Calculated properties

At the PBEsol level, Nb2V4MoMn [Cmmm] shows a near-Fermi-level density of states (DOS, window half-width ≈ 0.4 eV) of 1.007 states/eV per atom and an E_mix (ref. Nb6MoMn and V6MoMn, both Cmmm) of 41.85 meV atom⁻¹.
At the r2SCAN+rVV10 level, Rh2Ni5Al7 [P2/m] shows a near-Fermi-level density of states (DOS, window half-width ≈ 0.4 eV) of 0.426 states/eV per atom.
According to r²SCAN, the point defect Na_Li in LiRuO3 [R-3c] (1 in 8) (remark: doubtful: the cell's symmetry or starting geometry may have kept it from a lower structure) has a mean dopant–neighbour distance over the 3 closest atoms of 2.114 Å.
According to r²SCAN, the point defect Zn_Hg (site 2 of 4) in Cd3Hg4STe6 [P1] (1 in 8) has a length of lattice vector a of 4.559 Å, a unit cell dimension b of 7.887 Å, a c of 13.60 Å, a mean dopant–neighbour distance over the 4 closest atoms of 2.659 Å and a relative change in mean atomic volume of -1.524 %.